Calculated properties

Crystal; Symmetry; Case; Functional; Remark; Result
RuTi; #221; Au impurity, rich limits set by the pure elements or spontaneous vacancies, ignoring other compounds; DFT (r2SCAN); "this method missed its lab check; may not be converged with the cell's size; this route is in doubt"; "equilibrium Ea for Ti-vacancy-assisted diffusion from the ground-state site, Ru-rich 4.97 eV; Ti-rich equilibrium activation enthalpy of diffusion via V_Ti, with its most stable site as the zero of energy 9.06 eV"
Si-doped wurtzite Al0.75Sc0.25N with Si on 6.25% of cation sites and charge-compensating vacancies on 2.08% of cation sites; -; (0001) film at -1% biaxial strain, one quasi-random Al32Sc12Si3N48 cell, lowest unconstrained path found for polarization reversal in 48 formula units; DFT (LDA); not checked against measurements; activation barrier for ferroelectric switching 74.3 meV per formula unit
amorphous In-Ga-Zn oxide (In:Ga:Zn = 5:1:6); -; "Zn atom (bonded to 4 O; to 5 O without the defect; 2.62 Å from the defect) at an O vacancy with one H 2.1 Å away (charge -1; as H on metal; the missing O was bonded to 2 In and 2 Zn; the metals nearest to the vacant site are In at 1.4 Å, Zn at 2.2 Å, Zn at 2.6 Å, Zn at 2.7 Å and In at 2.7 Å)"; DFT (r2SCAN); "such values missed their lab check; a learned potential made the glass; the structure isn't a minimum in HSE06; it may ionize in a larger cell; metals trap two of the electrons, and in HSE06 such forms are almost never as stable as charge +1"; "C_Q (e²qQ/h) of ⁶⁷Zn 36.1 MHz; asymmetry parameter of the nuclear quadrupole interaction 0.22"
F-43m SiGe with [Be_Ge] = 1.5×10²¹ cm⁻³ (6.25% of Ge sites); -; ordered alloy, periodic array of neutral dopants, at the undoped r2SCAN lattice, no spin-orbit coupling; LAK on r2SCAN geometries; the same calculation in HSE06 missed its lab check; "Drude effective mass for an equal density of holes in the rigid bands of the undoped host 0.405 m_0; unscreened plasma frequency ħω_p (rigid-band model of the undoped host, same hole density) 3.16 eV"
Si2N2O; #36; Cr_Si, charge -1, spin 3/2, about C1 symmetry, nucleus: Si with 1 O at 1.63 Å and 3 N at 1.67 to 1.74 Å, 3.06 Å from the atom with the most spin; DD-PBE0 on HSE06 geometries; the isotropic part lacks core polarization; "isotropic hyperfine constant a(²⁹Si) -7.19 MHz; axial spin-dipolar term b of the ²⁹Si A-tensor (A∥ = a_iso + 2b) -0.79 MHz"
gaseous HfHF; -; name: fluorohydridohafnium; binary-encounter-Bethe (BEB) theory on G0W0 levels//ωB97X-D3(BJ); "not checked against measurements; spin-contaminated"; "σ_ion (total, electron impact, 50 eV) 7.06 Å²; σ_ion (total, electron impact, 70 eV) 7.17 Å²; σ_ion (total, electron impact, 100 eV) 6.84 Å²; σ_ion (total, electron impact, 200 eV) 5.41 Å²; σ_ion (total, electron impact, 500 eV) 3.22 Å²; σ_ion (total, electron impact, 1000 eV) 1.97 Å²"
ZrC; #225; Ge diffusing by the vacancy mechanism, on Zr's site, paired with a vacancy of Zr; optB86b-vdW on r2SCAN geometries; "not checked against measurements; a lower path may be missing; activation energies built on it missed their lab check"; "migration barrier in all three dimensions 4.82 eV; E_saddle,max (solute hops) − E_min (solute–vacancy pair) 1.59 eV"
c-BN; -; S_N–H_i, charge 0, atom: S with 4 B at 1.77 to 2.00 Å, part of the defect; DFT (r2SCAN); -; ground-state Bader charge of S -1.32 e
HfZrO4; Pc; Sb on Hf's site, net spin 1 μB at charge -2 and 0 μB at charge -3, in a metastable form at charge -2; DD-r2SCAN + one-dimensional multiphonon theory with HSE06 coupling; "one charge is never the lowest (negative U); the same atoms are lower as another defect; from an extrapolated curve; such values missed their lab check badly, and real capture can be far faster"; direct multiphonon-emission cross section for conduction-band electron capture at 300 K, q = -2 6.8e-19 cm²
clean cubic TaN(100) in a distorted geometry; -; Cl atom (bonded to W) of intact adsorbed WCl5, coverage 0.65 per nm²; PBEsol ΔSCF on r2SCAN+rVV10 geometries; "its lab check passed, but had no case like this; the thin slab distorts; the surface is metastable, as it has a lower form; the slab is probably too thin, so it may be 0.4 eV off"; Cl 2p3/2 core-level binding energy relative to EF (calibrated against one experimental peak) 197.76 eV
clean Mo(110); -; "C atom (in C14H20HfO; bonded to H, 2 C and Hf; one of 3 alike) of reacted Hf(MeCp)2Me(OMe) (rearranged), coverage 0.65 per nm²"; PBEsol ΔSCF on r2SCAN+rVV10 geometries; "its lab check passed, but had no case like this; other products may be lower"; C 1s core-level binding energy relative to EF (calibrated against one experimental peak) 284.63 eV
HfN; #225; freestanding (110) thin film (t = 1.12 nm), 7 atomic layers, 300 K, current along [1-10]; DFT (r2SCAN); "not checked against measurements; magnetic here, unlike the bulk, perhaps spuriously"; "ballistic-limit G/W 11.1 G₀/nm; specific ballistic conductance Gb/A 0.774 ×10¹⁵ S/m²; (G_bal/A)/(G_bal/A)_bulk 0.670; σ/σ_bulk in the constant relaxation time approximation with τ = τ_bulk 0.416; relative contribution of the majority spin channel to the total ballistic conductance 56 %"